Calculated properties

## NaGe₂N₃ in Cmc2₁, no. 36
r²SCAN shifted to the HSE06 gap results
n(0): 2.08
high-frequency dielectric constant: 4.34
refractive index at a wavelength of 589 nm: 2.13
long-wavelength birefringence: 0.050
double refraction for 589 nm light: 0.056
reciprocal dispersive power: 29

## In₂Ga₃Bi₂ in C2/m, no. 12
r²SCAN+rVV10 results
Fermi-level DOS including spin-orbit effects: 0.37 per eV per atom

## BaSi(PO4)2 in C2/m
r2SCAN results
shear modulus μ: 61.6 GPa
Young's modulus: 150 GPa
Poisson's coefficient ν: 0.22
density ρ: 3.93 g cm⁻³
bulk modulus B: 77.7 GPa
universal elastic anisotropy (A_U): 0.90

## Tl₅Nb₂S₄Br₉ in Immm, no. 71
r²SCAN+rVV10 results
conduction-band effective mass along a: 1.3 m_0
electron effective mass along b: 3.9 m_0
electron effective mass along c: 41 m_0